Computed values

We ran HSE06 on A15 Ti$_3$Ir and found that its spin moment of titanium is 0.33 μ_B.
When titanium(III) oxide chloride (#59) is calculated with r2SCAN+rVV10, the spin moment of titanium is 0.64 μ_B.
We ran HSEsol on rhombohedral titanous fluoride and found that its spin moment of titanium is 0.70 μ_B.
When LiTi$_2$O$_4$ spinel is calculated with r2SCAN+U, the spin moment of titanium is 0.59 μ_B.